Simulation summary

[r2SCAN on HSE06 geometries] monoclinic hafnia [P21/c, monoclinic], O vacancy defect, charge -2, spin 1, on the O site with 4 Hf at a mean 2.20 Å, about C1 symmetry, nucleus: Hf with 6 O at 2.06 to 2.28 Å, 3.86 Å from the atom with the most spin (remark: hardly checked against measurements for such a metal; the ground state is unsure; the orbital term is left out, and may be large; the isotropic part lacks core polarization): isotropic ¹⁷⁷Hf hyperfine coupling a = 21.1 MHz, axial ¹⁷⁷Hf hyperfine coupling b (A∥ = a + 2b) = 2.33 MHz